Calculated properties

Formula & Symmetry & Case & Method & Remark & Result \\
\hline
bare Ru(0001) & - & surface Ru atom (bonded to 9 Ru, and to Si of the adsorbate; level with the adsorbate-free surface's top heavy atom; one of 2 alike) beside reacted SiI4 (split into Si (on Ru) and 4 × I (on Ru)), coverage 0.99 per nm² & RPBE ΔSCF on r2SCAN+rVV10 geometries & its lab check passed, but had no case like this; other products may be lower & Fermi-referenced Ru 3d5/2 XPS binding energy calibrated to a single measured peak 279.54 eV; ΔE$_B$(Ru 3d5/2) relative to the substrate line -0.45 eV \\
reaction 3 MoF6(g) + 7 SiH3CH3(g) → Mo3Si(s) + 6 SiF3CH3(g) + 10 H2(g) + CH4(g) & - & - & ωB97M-V with measured sublimation enthalpies and rev-vdW-DF2's formation energy of the solid & this method missed its lab check & Δ$_r$H(298 K) -29.14 eV \\
gas-phase ion-pair formation e⁻ + CoCl(tmeda) → CoCl⁻ + tmeda⁺ + e⁻ & - & tmeda: tetramethylethylenediamine & r2SCAN-D4//ωB97X-D3(BJ) & not checked against measurements & thermochemical threshold at 0 K 7.37 eV \\
second transition state in the aqueous cleavage of the Ti-N bond of Ti(OH)3-NHTi(OH)3 (a cluster model of the oxidised surface of a nitride of Ti) by F⁻ & - & 3 further explicit waters, etchant at 1 mol/L, a path on which the metal first binds the new group; at this point: Ti-N breaks & B3LYP-D4/C-PCM & - & length of the Ti–N bond to the leaving group 3.055 angstrom; magnitude of the imaginary wavenumber 96 cm⁻¹ \\
bare Ir(111) slab & - & surface Ir atom (bonded to 9 Ir, and to C of the adsorbate; 0.1 Å above the adsorbate-free surface's top heavy atom) beside the adsorbed product of the step InMe3 → InMe2* + Me*, coverage = 0.98/nm2 & RPBE ΔSCF on r2SCAN+rVV10 geometries & its lab check passed, but had no case like this; the product may have lower forms & Fermi-referenced Ir 4f7/2 XPS binding energy calibrated to a single measured peak 60.50 eV; ΔE$_B$(Ir 4f7/2) relative to the substrate line -0.31 eV \\
splitting of cyclo[CH(SiI$_2$)CHCHCHCH] into cyclo[CH(SiI)CHCHCHCH] and atomic iodine on silicon-terminated IrSi(011) (all species adsorbed, axes b < a < c) & - & - & rev-vdW-DF2 & - & length of the breaking I-Si bond in the transition state 3.13 angstrom; TS imaginary mode frequency with a frozen slab (absolute value) 24 cm⁻¹; Bader charge on the adsorbate in the transition state (net) -0.69 e; change in forward activation energy on including zero-point energy -0.01 eV \\
RhAl & Pm$\bar{3}$m & boron trapped by the rhodium vacancy, B coordination: 8 Al + 6 Rh, vacancy E$_f$ included, reference states: α-B (rhombohedral) and pure Rh & r2SCAN meta-GGA & not checked against measurements & dissolution energy neglecting zero-point vibrations 4.59 eV \\
amorphous In-Ga-Zn oxide (In:Ga:Zn = 4:1:1) & - & In atom (bonded to 5 O; 2.56 Å from the defect) at interstitial H (charge +1; as a hydroxyl; nearest metals In at 2.4 Å, In at 2.6 Å, In at 2.7 Å, Zn at 2.7 Å and In at 3.1 Å) & r2SCAN meta-GGA & not checked against measurements; a learned potential made the glass; without the cell's charged background, about 0.2 eV higher per unit of positive charge; with the core hole its sign may differ & In 1s XPS binding energy shift (initial-state approximation) referenced to the mean of all In sites in the defect-free film 0.18 eV; initial-state contribution to the In 1s binding energy shift, referenced to the same atom with no defect present 0.35 eV \\